r2SCAN run on hexagonal ZrCu₅ in P6/mmm finished: density of states within about 0.4 eV of the Fermi level = 0.669 states/eV per atom
r2SCAN run on Ti2Nb2C3 in C2/m, (001) surface, 10.5 Å film finished: surface energy = 2.57 J/m2
MGGAC run on ScFe4As2 in P42/mnm, (100) surface, 3.5 Å film finished: density of states within about 0.2 eV of the Fermi level = 0.585 states/eV per atom, spin polarisation near the Fermi level = -17.14 %, largest spin moment on one atom = 2.862 μB
HSE06 run on Y3GeTe2 in C2/m, I substituting for Te (site 1 of 3), 1 in 12 finished: density of states within about 0.4 eV of the Fermi level = 0.302 states/eV per atom
N12 run on monoclinic GaAl₂AsSb₂ in Cm, (010) face, film 4.2 angstroms in thickness finished: calculated band gap = 1.47 eV
r2SCAN run on trigonal MgBeSe₂ in P3m1 finished: volume = 21.6 Å³/atom
r²SCAN+D4 run on hexagonal lithium peroxide in P6̄m2, (112̄0) face, film 4.7 angstroms in thickness finished: ionization energy = 3.95 eV
optB88-vdW run on 2H-BaNiO3 in P63/mmc (remark: doubtful: it includes the strain energy of another functional's geometry) finished: formation energy = -2.04 eV/atom
vdW-DF-C09 run on tetragonal MgSc₃Au₂ in P4/mmm, neutral Au-on-Sc antisite defect (14-fold site), 54-atom supercell, referenced to the pure elements (remark: doubtful: it includes the strain energy of another functional's geometry) finished: formation energy = 0.35 eV
r2SCAN run on NbW3Mo2 in Imma, (010) surface, 9.5 Å film finished: density of states within about 0.2 eV of the Fermi level = 0.791 states/eV per atom
HSE06 run on CuTa2O6 in Imm2, (100) surface, 8.5 Å film finished: net magnetic moment = 0.11 μB/atom
v2-sregTM run on orthorhombic ZrRhAs in Pnma, substitutional Cu impurity at the Rh site, 12.5% Cu-doped finished: density of states within about 0.4 eV of the Fermi level = 0.401 states/eV per atom
HISS run on orthorhombic LaPd₂Au in Pmma finished: density of states within about 0.2 eV of the Fermi level = 0.241 states/eV per atom
rMS-RPBEl run on hexagonal CaNi₃Si₂ in P6/mmm, substitutional Sr impurity at the Ca site, substituted fraction x = 1/6 finished: density of states within about 0.4 eV of the Fermi level = 0.535 states/eV per atom
LDA run on rhombohedral PdZnF₆ in R3̄, (112̄0) face, film 12.5 angstroms in thickness finished: ionization energy = 8.69 eV
PBEsol run on Mg3Cd3S5Se in Pm, neutral Cd vacancy (next to 3 S and 1 Se), 24-atom cell (remark: doubtful: the moment doesn't fit the electron count, so bands are partly filled on this k-mesh) finished: net spin moment of the cell = 0.784 μB, largest spin moment on one atom = 0.200 μB